Computed values

crystal  system  functional  remark  result
shorted metal-ferroelectric-metal structure of Pca2_1 HfO2(111) with Ru(0001) as top and bottom electrodes  6 cation planes thick, hcp Ru strained to fit the film, abrupt single-domain model, polarization counted from cubic fluorite, polarized from bottom to top, with one O vacancy just above cation plane 1 from the bottom (by its place in the cubic fluorite), on a site that is fourfold in the bulk, one per 45 Å², neutral cell  PBEsol on r2SCAN+rVV10 geometries  not checked against measurements  E_f(vacancy) (vs. O2 at 0 K, uncorrected) 4.64 eV
a shorted capacitor of polar (Pca21) Hf0.5Zr0.5O2 (001) between Rh(110) electrodes  8 cation planes thick, ordered alloy, fcc Rh strained to fit the film, abrupt single-domain model, polarization counted from cubic fluorite, polarized from bottom to top, with one O vacancy in the outermost layer at the bottom interface, one per 79 Å², neutral cell  PBEsol with a finer k-mesh on r2SCAN+rVV10 geometries  not checked against measurements  E_f(vacancy) (vs. O2 at 0 K, uncorrected) 3.29 eV
ferroelectric Pca2_1 Hf0.5Zr0.5O2(001) film sandwiched between Ti-terminated TiN(111) electrodes under short-circuit conditions  8 cation planes thick, ordered alloy, rock-salt TiN strained to fit the film, abrupt single-domain model, polarization counted from cubic fluorite, polarized from bottom to top, with one O vacancy between cation planes 4 and 5 from the bottom, on a site that is fourfold in the bulk, one per 79 Å², neutral cell  PBEsol on r2SCAN+rVV10 geometries  not checked against measurements; the film became distorted at an interface  E_f(vacancy) (vs. O2 at 0 K, uncorrected) 6.04 eV
RhAl(110)/FE-Hf0.5Zr0.5O2(001) (Pca2_1)/RhAl(110) junction at zero bias (short circuit)  8 cation planes thick, ordered alloy, CsCl-type RhAl strained to fit the film, abrupt single-domain model, polarization counted from cubic fluorite, polarized from bottom to top, with one O vacancy in the outermost layer at the top interface, one per 79 Å², neutral cell  PBEsol with a finer k-mesh on r2SCAN+rVV10 geometries  not checked against measurements  E_f(vacancy) (vs. O2 at 0 K, uncorrected) 3.99 eV
shorted metal-ferroelectric-metal structure of Pca2_1 Hf0.5Zr0.5O2(001) with Mo(110) as top and bottom electrodes  8 cation planes thick, ordered alloy, bcc Mo strained to fit the film, abrupt single-domain model, polarization counted from cubic fluorite, polarized from bottom to top, with one O vacancy between cation planes 2 and 3 from the bottom, on a site that is threefold in the bulk, one per 79 Å², neutral cell  LDA on r2SCAN+rVV10 geometries  not checked against measurements  E_f(vacancy) (vs. O2 at 0 K, uncorrected) 6.50 eV
shorted metal-ferroelectric-metal structure of Pca2_1 Hf0.5Zr0.5O2(001) with Ru(0001) as top and bottom electrodes  8 cation planes thick, ordered alloy, hcp Ru strained to fit the film, abrupt single-domain model, polarization counted from cubic fluorite, polarized from bottom to top, with one O vacancy in the outermost layer at the bottom interface, one per 79 Å², neutral cell  RPBE on r2SCAN+rVV10 geometries  not checked against measurements; the electrode is strained by up to 5.9%  E_f(vacancy) (vs. O2 at 0 K, uncorrected) 2.92 eV
FE Hf0.5Zr0.5O2(111) (Pca2_1) between (111)-oriented platinum plates with no voltage across them  6 cation planes thick, ordered alloy, fcc Pt strained to fit the film, abrupt single-domain model, polarization counted from cubic fluorite, polarized from bottom to top, with one O vacancy just above cation plane 1 from the bottom (by its place in the cubic fluorite), on a site that is fourfold in the bulk, one per 45 Å², neutral cell  PBEsol with a finer k-mesh on r2SCAN+rVV10 geometries  not checked against measurements; an electrode reconstructed  E_f(vacancy) (vs. O2 at 0 K, uncorrected) 3.42 eV
shorted metal-ferroelectric-metal structure of Pca2_1 ZrO2(111) with Ru(0001) as top and bottom electrodes  6 cation planes thick, hcp Ru strained to fit the film, abrupt single-domain model, polarization counted from cubic fluorite, polarized from bottom to top, with one O vacancy in the outermost layer at the top interface, one per 46 Å², neutral cell  r2SCAN+rVV10  not checked against measurements  E_f(vacancy) (vs. O2 at 0 K, uncorrected) 4.12 eV; excess Bader electron count due to the defect, summed over the bottom electrode's own atoms 0.03; number of electrons donated by the defect to the top electrode's own atoms (Bader analysis) 0.78